Computed values

Cu$_2$Ni$_2$Co in #164, Mn$_{\mathrm{Co}}$, 1 out of 7 by HSE06 (remark: doubtful: the cells may be in different spin or electronic states, so their differences needn't come from the stated change) => ΔE$_{sub}$ -3.0 eV
Zn$_2$MgO$_3$ in #156, Ga$_{\mathrm{Zn}}$ (site 4 of 4), 1 out of 16 by PET-OMat-S (machine-learned potential) => ΔE$_{sub}$ -0.1 eV
AuNiSb in F-43m, Hg substituting for Au, 1 in 8 by PBEsol (remark: doubtful) => ΔE$_{sub}$ 0.1 eV
WC-type niobium nitride in #187, Pd$_{\mathrm{Nb}}$, 1 out of 18 by optB88-vdW (remark: doubtful: it includes the strain energy of another functional's geometry) => ΔE$_{sub}$ 3.9 eV
scheelite-type SrMoO4 in I41/a, Sc substituting for Mo, 1 in 4 by revTPSS (remark: doubtful: it includes the strain energy of another functional's geometry) => ΔE$_{sub}$ 4.1 eV
magnesium germanide (Mg$_2$Ge) in #157, Li$_{\mathrm{Mg}}$ (4-fold site), 1 out of 18 by r2SCAN+rVV10 (remark: doubtful: it includes the strain energy of another functional's geometry) => ΔE$_{sub}$ -0.2 eV
InCo in #191, Zn$_{\mathrm{In}}$ (site 2 of 2), 1 out of 18 by PBEsol => ΔE$_{sub}$ 0.2 eV
copper germanium sulfide (Cu$_2$GeS$_3$) in #44, Cd$_{\mathrm{Cu}}$, 1 out of 10 by LDA (remark: doubtful: it includes the strain energy of another functional's geometry) => ΔE$_{sub}$ 0.0 eV
Ni$_2$Ta$_2$GeSi in #26, Al$_{\mathrm{Si}}$, 1 out of 4 by r2SCAN+SOC (remark: doubtful: it includes the strain energy of another functional's geometry) => ΔE$_{sub}$ 1.0 eV
ZnAu$_3$Ba$_4$ in #25, Ga$_{\mathrm{Zn}}$, 1 out of 4 by HSE06 => ΔE$_{sub}$ -0.3 eV
Au$_4$KFrP$_2$ in #119, Cd$_{\mathrm{Au}}$, 1 out of 16 by r2SCAN => ΔE$_{sub}$ 1.2 eV
orthorhombic-II hafnium oxide, Mg$_{\mathrm{Hf}}$, 1 out of 8 by r2SCAN+rVV10 (remark: doubtful: it includes the strain energy of another functional's geometry) => ΔE$_{sub}$ 7.7 eV
zircon-type lutetium orthovanadate, Ru$_{\mathrm{V}}$, 1 out of 6 by PBEsol => ΔE$_{sub}$ 7.3 eV
MoZrSi$_4$C$_6$ in #25, Sc$_{\mathrm{Zr}}$, 1 out of 4 by HSE06 => ΔE$_{sub}$ -0.1 eV
SbS$_2$ in #12, Bi$_{\mathrm{Sb}}$ (site 2 of 2), 1 out of 12 by rVV10 => ΔE$_{sub}$ -0.2 eV
IrNiSe4 in C2/m, S substituting for Se (next to 2 Ir and 1 Ni), 1 in 24 by rev-vdW-DF2 (remark: doubtful: it includes the strain energy of another functional's geometry) => ΔE$_{sub}$ -0.4 eV
alpha-PbO2-type SnO2 in Pbcn, B substituting for Sn, 1 in 8 by r2SCAN+D3(BJ) => ΔE$_{sub}$ 2.9 eV
strontium orthogermanate (Sr$_2$GeO$_4$) in #14, Sn$_{\mathrm{Ge}}$, 1 out of 4 by MACE-MPA-0 (machine-learned potential) => ΔE$_{sub}$ 1.6 eV
NiRu$_2$Mo in #123, Fe$_{\mathrm{Ru}}$, 1 out of 16 by r2SCAN+rVV10 => ΔE$_{sub}$ 0.2 eV
Co$_5$Fe in #189, Ru$_{\mathrm{Fe}}$, 1 out of 6 by BEEF-vdW (remark: doubtful: it includes the strain energy of another functional's geometry) => ΔE$_{sub}$ 0.4 eV
Co$_2$BaN$_2$ in #140, B$_{\mathrm{N}}$, 1 out of 12 by r2SCAN => ΔE$_{sub}$ 1.5 eV
Tl2Cu2ZrS4 in P-1, P substituting for S (3-fold site), 1 in 12 by PBEsol => ΔE$_{sub}$ 1.7 eV
In6P2As3Sb in P-4m2, Te substituting for Sb, 1 in 4 by PET-OMat-S (machine-learned potential) => ΔE$_{sub}$ -0.5 eV
La2PdZn in P21/m, Ga substituting for Zn, 1 in 8 by optB88-vdW (remark: doubtful: it includes the strain energy of another functional's geometry) => ΔE$_{sub}$ -0.4 eV